| formula | symmetry | functional | shear elastic modulus [GPa] | tensile modulus [GPa] |
|---|---|---|---|---|
| AgAs6 | R-3 | DFT (r2SCAN) | 19 | 46 |
| Cu3Ta7O19 | P-1 | r²SCAN+U | 88 | 234 |
| Dy9S8F11 | Imm2 | r²SCAN+rVV10 | 65 | 166 |
| LiCuTe | F-43m | DFT (r2SCAN) | 34 | 86 |
| CuAgP4 | P21 | DFT (r2SCAN) | 41 | 106 |
| LaMgZnNbN4 | I-4 | DFT (r2SCAN) | 51 | 134 |
| SnGeTe2 | R3m | r²SCAN+rVV10 | 25 | 60 |
| Cs2MgTe2 | Cmc21 | r²SCAN+rVV10 | 9 | 24 |
| Ag6PbSnGe6Si2P12 | Cm | DFT (r2SCAN) | 38 | 98 |
| LiNiPtSb | P4/nmm | DFT (PBEsol) | 34 | 95 |
| SmNiB3C | I-42m | DFT (r2SCAN) | 145 | 352 |
| CdGa2SiP4 | I-42m | DFT (r2SCAN) | 50 | 126 |